DFT results

With HSE06 on r2SCAN geometries, we obtain for an O atom (bonded to 1 In and 3 Zn; 2.66 Å from the defect) at an O vacancy holding two H (charge 0; as two H on metals; the missing O was bonded to 2 In and 2 Zn; nearest metals Zn at 1.9 Å, In at 2.1 Å, In at 2.2 Å, Zn at 3.0 Å and Zn at 3.3 Å) in amorphous oxide of In and Zn in the atomic ratio 1:2 (remark: such values missed their lab check; a learned potential made the glass) a ¹⁷O quadrupole coupling C_Q (eQV_zz/h) of 1.59 MHz.
Calculations on an O atom (bonded to 1 In, 1 Ga and 2 Zn at 1.85 to 2.22 Å) in InGaZnO4 with an amorphous structure (defect-free quenched configuration #5) with r2SCAN with semicore states (remark: such values missed their lab check; a learned potential made the glass) yield a ¹⁷O quadrupole coupling C_Q (eQV_zz/h) of 2.72 MHz.
With DFT-r2SCAN, we obtain for an O atom (bonded to 1 In and 2 Zn; to 1 In and 3 Zn without the defect; 3.56 Å from the defect) at an O vacancy (charge +2; the missing O was bonded to 2 In and 1 Ga; nearest metals In at 2.2 Å, Ga at 2.9 Å, Zn at 3.2 Å, In at 3.4 Å and Ga at 3.8 Å) in amorphous In-Ga-Zn oxide (In:Ga:Zn = 2:1:1) (remark: such values missed their lab check; a learned potential made the glass) a ¹⁷O quadrupole coupling C_Q (eQV_zz/h) of -3.63 MHz and a quadrupolar asymmetry parameter η_Q of 0.86.
Calculations on an O atom (bonded to 2 In and 1 Ga; 3.16 Å from the defect) at interstitial H (charge +1; as a hydroxyl; nearest metals Ga at 2.4 Å, Zn at 2.7 Å, In at 2.7 Å, Ga at 2.8 Å and In at 3.0 Å) in amorphous InGaZnO_x (In/Ga/Zn molar ratio 1/2/1) with LAK on r2SCAN geometries (remark: such values missed their lab check; a learned potential made the glass) yield a ¹⁷O quadrupole coupling C_Q (eQV_zz/h) of 4.26 MHz.